1. amorphous Ru46W28N26 with an W vacancy, arithmetic mean over sites: PBEsol on r2SCAN geometries (remark: not checked against measurements; a learned potential made the glass; only 2 sites gave a value; sites were chosen for an easy hop of the host's atom) vacancy hopping barrier through exchange with a neighbouring W atom 1.29 eV
2. a vacancy of W in amorphous WN, mean over sites: r²SCAN (remark: not checked against measurements; a learned potential made the glass; sites were chosen for an easy hop of the host's atom) vacancy hopping barrier through exchange with a neighbouring W atom 1.21 eV
3. amorphous W39Si23N38 with an W vacancy, arithmetic mean over sites: RPBE on r2SCAN geometries (remark: not checked against measurements; a learned potential made the glass; sites were chosen for an easy hop of the host's atom) vacancy hopping barrier through exchange with a neighbouring W atom 1.28 eV